Simulation summary

harmonic transition-state theory on r2SCAN+rVV10//rev-vdW-DF2 gives the bond-breaking step CH3CH2I* → CH3CHI* + hydrogen adatom on rhodium (111) with a preadsorbed CH2CHCH2 density of 3.0 nm⁻² (surface cell area 1.01 nm²) (remark: the same calculation in rev-vdW-DF2 missed its lab check on clean surfaces' barriers; the layer rearranges into a higher form than its reference, and a lower one may exist; an adsorbed state may be short-lived; the barrier may be too high, as the path starts above the reactants' lowest state; the slab's lower magnetic state isn't used) a log10 of the reverse rate constant in s⁻¹ at 300 °C, per site at unit coverages of 6.4. r²SCAN predicts that P on Si's site in Si2N2O [Cmc21] (charge -1, C1 symmetry, local vibrational mode: the only one, mostly of atoms other than the defect's P, in a phonon gap) has a normalized kinetic energy distribution (KED) weight in the mode for a neighboring N atom 1.77 Å away from the defect's P of 0.30, a normalized kinetic energy distribution (KED) weight in the mode for a neighboring N atom 1.78 Å away from the defect's P of 0.15, a fraction of the mode's kinetic energy on a nearby Si atom of 0.10, a proportion of the vibrational mode's kinetic energy localised on the phosphorus of the defect of 0.08 and a normalized kinetic energy distribution (KED) weight in the mode for a neighboring O atom 1.60 Å away from the defect's P of 0.08. r2SCAN+rVV10 gives the etch step (*NH)Si(CH3)3 + HF(g) → *NH2 + SiF(CH3)3(g) (HF breaking the last Si-N back bond) on hydroxylated (101) face of α-cristobalite (SiO2) bearing 4.9 Q³ silanols per nm² (1.63 nm² surface cell) (remark: a proton is already shared or passed in the adsorbed state) a ZPE correction to the reactant adsorption energy of 0.09 eV. r²SCAN gives an O atom (bonded to 2 Ga and 1 Zn; 2.02 Å from the defect) at interstitial H (charge +1; as a hydroxyl; nearest metals Ga at 2.6 Å, In at 2.7 Å, In at 2.7 Å, Zn at 3.2 Å and Ga at 3.2 Å) in a-InGaZnO (In:Ga:Zn = 2:3:1) (remark: not checked against measurements; a learned potential made the glass; includes a lasting rearrangement of the glass; without the cell's charged background, about 0.2 eV higher per unit of positive charge; with the core hole its sign may differ) a ΔE_B(O 1s, initial state) with respect to the pristine-film O average of 0.24 eV and an initial-state contribution to the O 1s binding energy shift, referenced to the same atom with no defect present of 0.20 eV. rev-vdW-DF2 predicts that an ordered monolayer of the alkyne C10H18 (Ge-H* + R-C≡CH → Ge-CH=CHR*, R = octyl) on (111)-oriented germanium passivated with one hydrogen atom on each topmost atom (Γ = 3.61 molecules nm⁻², 1/cell) (remark: not checked against measurements) has a per-molecule reaction energy ΔE_r (from the uncoated surface and gaseous reactant, ΔE_r < 0 favorable) of -2.49 eV and a reaction energy per unit area relative to the uncoated surface and gas-phase molecules (negative = favorable) of -9.0 eV/nm². r2SCAN-D4/SMD//B3LYP-D4 predicts that the reaction of HF with Ge(OH)3–OSiH3 (model compound for oxidized SiGe) that cleaves the Ge–O linkage in aqueous solution (4 added explicit waters, c(etchant) = 1 mol/L, associative path instead of the lowest path located) (remark: this method missed its lab check) has a Gibbs free energy of activation ΔG‡ at 25 °C for the greatest climb from the reactants or any previously reached minimum of 30.4 kJ/mol. rev-vdW-DF2//r2SCAN+rVV10 gives SiMe3(NHSiMe3) adsorbed on GaN(0001), with OH on three in four of the top Ga atoms and H2O on the rest (molecular adsorbate, areal density 0.95 nm⁻²) (remark: not checked against measurements; the slab has an unscreened polarization field; the surface is metastable, as it has a lower form) an E_ads (negative for stable adsorption) of -0.50 eV. r2SCAN on r2SCAN+rVV10 geometries predicts that a C atom (bonded to O and Co, and to Si of the surface) of intact adsorbed dicobalt hexacarbonyl tert-butylacetylene on clean NiSi(010) surface (indexed in Pnma with b as the shortest axis) (θ = 0.44 nm⁻²) (remark: the thin slab distorts; the surface is metastable, as it has a lower form; partly dissociated, with a bond stretched by over 18%; a bond of the surface opens) has a ground-state partial charge on C from Bader analysis of 0.44 e, a Bader charge of C with the core hole (hole charge included) of -0.20 e and a Bader electrons gained by the adsorbate upon core-hole creation (overestimates the charge transfer) of 0.91. optB86b-vdW on r2SCAN geometries gives Hf at the Ti position (Hf_Ti) in Ti2N [P4_2/mnm] (remark: not checked against measurements) a solution energy of Hf relative to bulk Hf and bulk Ti of 0.47 eV. r2SCAN+rVV10 predicts that ZrO2 (Pca2₁) doped with Sn at 6.25% of the cation sublattice ((111) film, +2% biaxial strain, Zr30Sn2O64 SQS cell, homogeneous polarization switching with polar and spacer layers interchanged) (remark: not checked against measurements; another path to the same state is lower) has a ΔE_sw (switching barrier) of 57.4 meV per formula unit. DFT-LDA gives rock-salt GaN co-doped with 4.17 at.% Li and 8.33 at.% Hf (cation basis) (fully relaxed Ga42Hf4Li2N48 supercell, one special quasi-random structure) (remark: not checked against measurements) an a lattice parameter of 4.224 Å. GGA-PBEsol predicts that a Hf interstitial defect (Hf_i) in α-Al2O3 (ground-state configuration along the migration path) (remark: not checked against measurements) has a relaxation volume in charge state +2 with the Fermi level at the valence band maximum of 28.0 Å³ and a relaxation volume for q = +2, E_F at the CBM of 44.4 Å³. r2SCAN+rVV10 gives polar orthorhombic (Pca21) HfO2 with Al on 6.25% of the cation sites and V on 6.25% of the cation sites (stress-free, one Hf28Al2V2O64 SQS, most favourable unconstrained ferroelectric reversal path identified in a cell of 32 f.u.) a transition-state cell volume normalized per cation site of 33.32 Å³ and a computed E_g (at the transition state) of 2.50 eV. PBEsol + non-self-consistent spin-orbit coupling on rescaled r2SCAN geometries predicts that an unsupported 1.94-nm-thick nanosheet with (100) faces, made of IrSi [Pnma] (21 atomic layers thick, terminated on each side by Si 1.00 Å above the next Ir plane before relaxation, current in the [010] direction at 300 K) (remark: not checked against measurements) has a ballistic conductance per unit width at E − E_F = -0.2 eV of 11.9 G₀/nm, a ballistic conductance per unit width at E − E_F = -0.1 eV of 14.5 G₀/nm, a ballistic conductance per unit width at E − E_F = +0.1 eV of 14.7 G₀/nm and a ballistic conductance per unit width at E − E_F = +0.2 eV of 13.0 G₀/nm. r²SCAN gives an O atom (bonded to 4 In; 3.03 Å from the defect) at an O vacancy with one H 2.7 Å away (charge -1; as H on metal; the missing O was bonded to 3 In; the metals nearest to the vacant site are Ga at 1.6 Å, In at 2.1 Å, In at 2.1 Å, In at 2.2 Å and In at 3.9 Å) in a-InGaZnO (In:Ga:Zn = 10:1:1) (remark: not checked against measurements; a learned potential made the glass; it may ionize in a larger cell; metals trap two of the electrons, and in HSE06 such forms are almost never as stable as charge +1; without the cell's charged background, about 0.2 eV higher per unit of positive charge; with the core hole its sign may differ) a ΔE_B(O 1s, initial state) with respect to the pristine-film O average of 0.09 eV and an initial-state contribution to the O 1s binding energy shift, referenced to the same atom with no defect present of 0.14 eV. r²SCAN predicts that an In atom (with a share of the trapped electrons; neighbours O at 2.08, 2.18, 2.24 and 2.50 Å; nearest metal In at 2.88 Å; 1.33 Å from the defect) at an O vacancy (charge 0; the missing O was bonded to 3 In; nearest metals In at 1.3 Å, In at 1.7 Å, In at 3.4 Å, Zn at 3.5 Å and In at 3.5 Å) in amorphous In-Zn oxide (In:Zn = 2:1) (remark: a learned potential made the glass; the structure isn't a minimum in HSE06; it may ionize in a larger cell; includes a lasting rearrangement of the glass) has a number of s electrons gained within the atom's sphere on introducing the defect of 0.12. r2SCAN+rVV10 gives the band of the antisymmetric stretch of H bonded to Ru and Si (one mode per cell) at the reacting site after the step Si-H* + Ru(EtCp)(dmpd) → Si-Ru(EtCp)* + Hdmpd (dmpd = 2,4-dimethylpentadienyl) on H/Si(100)-(2×1) at 1 ML coverage (one H on each dimerized Si) (cell area 1.2 nm²) (remark: the product may have lower forms) a harmonic normal-mode frequency of 1080 1/cm and a harmonic frequency ω of the deuterated analog (D for H) of 778 1/cm. PBE0-D3(BJ)//ωB97X-D3(BJ) gives the post-reaction complex of the ligand exchange Ti(C2H5)Cl3 + Zn(C2H5)2 → Ti(C2H5)2Cl2 + Zn(C2H5)Cl in the gas phase (spin multiplicity 1) (remark: not checked against measurements) a H − H(separated reactants) at 298 K of -46.0 kJ/mol. r²SCAN predicts that Al-for-Si substitutional defect at the coincidence heterointerface between C54 TiSi2(001) and Ta-terminated WC-type TaN(0001) (replacing Si 1.2 Å from the interface plane, one solute atom every 1.38 nm², surface cells coinciding 7:19, rotation angle 4.2°, TaN strained -1.2%/-1.8%, a-shortest, c-longest axis setting) (remark: not checked against measurements; an idealized interface, with no sites tried inside the TaN; the host has moments that may be an artifact) has a segregation energy from substitutional solution in the TiSi2 bulk (negative when the solute is bound) of -0.25 eV. r2SCAN-D4/SMD//B3LYP-D4 gives the breaking of the Y-O bond in a cluster model of Y2O3, YF2(H2O)-OY(OH)2(H2O), by HF with H3O⁺ participation in the aqueous phase (1 M pre-complexed etchant, +3 explicit H2O, new metal-ligand bond forms first) (remark: this method missed its lab check; the change with temperature is unreliable; the metal has fewer neighbors than in many solids, so may react far more easily than its film; the metal may hold too few waters; ωB97M-V's barriers on metals are below measured ones; forms with a further bridge, which can be much lower, were left out) a decadic logarithm of the Eyring–Polanyi rate per bond in s⁻¹ at 80 °C with the pre-formed etchant complex at 1 mol dm⁻³ of 6.4. r²SCAN gives an In atom (bonded to 5 O; 3.79 Å from the defect) at interstitial H (charge -1; as H on metal; nearest metals In at 1.9 Å, In at 1.9 Å, Zn at 2.3 Å, In at 2.7 Å and Ga at 3.3 Å) in a-InGaZnO (In:Ga:Zn = 3:2:1) (remark: such values missed their lab check, which had only other elements; a learned potential made the glass; usually not the lowest form at this charge) a C_Q(¹¹⁵In) of -248 MHz and a η_Q of 0.52. PBEsol ΔSCF on r2SCAN+rVV10 geometries predicts that a surface O atom (bonded to Ga and In, and to Sn of the adsorbate; 0.4 Å below the adsorbate-free surface's top heavy atom) beside the adsorbed product of the step O-Sn(iPr)(NMe2)2* + H2O → O-Sn(iPr)(NMe2)(OH)* + HNMe2 (earlier: Sn(iPr)(NMe2)3 binds at O-H and loses NMe2 as HNMe2) on amorphous InGaZnO4 with 6.9 OH per nm² (coverage 0.86 per nm²) (remark: its lab check passed, but had no case like this; one small patch, and a learned potential made the glass; the surface is metastable, as it has a lower form; the product may have lower forms) has an E_B(O 1s) (adsorbate-free surface E_vac = 0, calibrated to one experimental line) of 534.95 eV and an O 1s BE shift from the substrate signal of 0.31 eV. GGA-PBEsol gives a single Fe adatom on W(211) a minimum adatom–W distance in the ground-state adsorption geometry of 2.36 Å, a z_ad − z_top(clean) at the lowest-energy site of 1.02 Å, a Bader charge at the lowest-energy site of -0.13 e and an adatom local spin magnetic moment, magnitude, by Hirshfeld analysis at the energetically most favorable site of 2.43 Bohr magnetons. harmonic transition-state theory on r2SCAN+rVV10//rev-vdW-DF2 predicts that the reaction Cu(P(CH3)3)(Cp)* → Cu(P(CH3)3)* + (Cp)* on Cu(111) (remark: the same calculation in rev-vdW-DF2 missed its lab check on barriers; no saddle, as the path falls straight to the products) has a log10(k_f/s⁻¹) at 200 °C of 12.2, a log10(k_f/s⁻¹) at 300 °C of 12.2, a log10(k_f/s⁻¹) at 400 °C of 12.1, a log10 of the reverse rate constant in s⁻¹ at 300 °C, per site at unit coverages of 9.9 and a log10 of the reactive sticking coefficient at 300 °C of 0.0. rev-vdW-DF2 predicts that the dissociation of adsorbed Ni(CH2CHCH2)2 into adsorbed Ni(CH2CHCH2) and CH2CHCH2 on Si-terminated NiSi2(111) with 15.6 preadsorbed Ni atoms per nm² (surface cell area 1.15 nm²) (remark: this method missed its lab check on clean surfaces' barriers; an adsorbed state may be short-lived; an earlier saddle may be higher) has a reaction barrier measured from the adsorbed reactant of 0.01 eV. ωB97X-D3(BJ) predicts that the pre-reactive complex for the protonolysis reaction ZrCl4 + PH3 → Zr(PH2)Cl3 + HCl in the gas phase (spin multiplicity 1) has an entropy difference ΔS vs. free reactants (298 K, 1 bar) of -135.9 J/(mol K) and a total Hirshfeld charge of the reactant 1 fragment of -0.23 e. r²SCAN predicts that a Zn atom (bonded to 4 O; 3.57 Å from the defect) at an O vacancy (charge 0; the missing O was bonded to 2 Ga and 1 Zn; nearest metals Ga at 1.4 Å, Ga at 1.5 Å, Zn at 2.1 Å, Zn at 3.1 Å and Ga at 3.1 Å) in amorphous Ga-Zn oxide (Ga:Zn = 2:1) (remark: not checked against measurements; a learned potential made the glass; with the core hole its sign may differ) has a ΔE_B(Zn 1s, initial state) with respect to the pristine-film Zn average of 0.18 eV and an initial-state contribution to the Zn 1s binding energy shift, referenced to the same atom with no defect present of 0.11 eV. B2GP-PLYP-D3(BJ)//ωB97X-D3(BJ) predicts that gaseous V(NtBu)Cl3 (name: (tert-butylimido)trichlorovanadium) (remark: not checked against measurements; the double hybrid and the other functionals disagree; spin-contaminated) has a VIE of 11.25 eV, an EA_ad of 1.51 eV and a first VDE of the corresponding monoanion of 1.89 eV. HSE06 on r2SCAN geometries gives an O vacancy with one H 3.4 Å away (charge 0; as H on metal; the missing O was bonded to 1 Ga and 3 Zn; the metals nearest to the vacant site are Zn at 1.8 Å, Ga at 1.8 Å, Zn at 2.9 Å, Zn at 3.4 Å and Zn at 3.4 Å) in a-InGaZnO (In:Ga:Zn = 1:1:2) (remark: not checked against measurements; a learned potential made the glass; this form is never the stable one in HSE06) a root-mean-square width of the entire electron spin resonance spectrum arising from indium, gallium and hydrogen hyperfine interactions of 39.8 mT, a standard deviation of the full EPR spectrum due to In, Ga and H hyperfine splittings excluding the largest-contributing nucleus of 6.1 mT and a spin participation ratio (as a fraction of a cell of about 160 atoms) of 0.041. rev-vdW-DF2 predicts that the reaction Mo(PhMe)2* → Mo(cyclo[C(CH2)CHCHCHCHCH])(PhMe)* + H* on Mo(110) precovered with 9.1 O per nm² (surface cell area 1.75 nm²) (remark: the barrier may be too high, as the path starts above the reactants' lowest state; the layer rearranges into a higher form than its reference, and a lower one may exist) has a TS C···H distance (bond cleavage) of 1.52 Å, an imaginary frequency of the transition state (magnitude, rigid slab) of 1026 1/cm, a net atomic Bader charges summed over the adsorbate in the transition state of -0.38 e and a ΔZPE‡ (forward) of -0.25 eV. RPBE//rev-vdW-DF2 gives SiH3SiHSiH3 coadsorbed with a pre-existing C6H6 adlayer (1.7 per nm²) on Si-terminated C54-TiSi2(111) (surface cell area 1.82 nm²) (remark: the same calculation in rev-vdW-DF2 missed its lab check on clean surfaces; an adsorbate has partly split; the clean surface's cell may differ in width) a change in adsorption energy relative to the clean surface (positive = weaker binding) of 0.19 eV. r2SCAN + T-matrix predicts that Fe at the B position (Fe_B) in c-BN (q = +1) (remark: not checked against measurements; the defect's scattering is probably a little low; a charged defect's resonance can depend on the cell's size) has a lowest phonon scattering resonance frequency (sharp or broad) from phase-shift analysis of 8.0 THz.